Crystal; Space group; System; Functional; Remark; Result
Zr2TaGe2 (201) surface; #127; -; r²SCAN; -; work function 4.20 eV
Ba15PbHf16O48; #8; -; GGA-PBEsol; -; "density 8.52 g/cm³; energy above competing phases 2 meV/atom"
Ni2SiO4 spinel (100) surface; -; -; r²SCAN+U+rVV10; -; surface energy 1.91 J/m²
KInTe2; I4/mcm; -; HSE06+D3; -; "calculated least direct gap 2.03 eV; calculated band gap with spin-orbit coupling 1.55 eV; density 5.35 g/cm³; energy above competing phases -114 meV/atom"
YB12 (110) surface; #225; -; r²SCAN; -; surface energy 2.65 J/m²
NbAu; Cmme; -; r²SCAN; with spin-orbit coupling; energy above competing phases 51 meV/atom
CuSi (001) surface; #71; -; r²SCAN; -; adsorption energy of F by r2SCAN -0.808 eV
Sc6Se2S3; #12; -; r²SCAN; -; "elongation of the equilibrium shape 1.01; flatness of the equilibrium shape 1.005; share of the equilibrium shape on its main form of face 67 %; mean surface energy of the equilibrium shape 0.63 J/m²; formation energy of a 5 nm particle -1.685 eV per atom; sphericity of the equilibrium shape 0.81"
Ti7Ta8RuC16 (30-2) surface; #2; -; r²SCAN; -; surface energy 1.68 J/m²
Ta4Nb7AsO28F4; #35; -; HSE; -; formation energy -2.70 eV per atom
w-AlN; -; Cd(i); r²SCAN; with the framework broken; binding energy of one added Cd atom -10.62 eV
K2Cd3GeP4; #164; -; r²SCAN; -; formation energy -0.35 eV per atom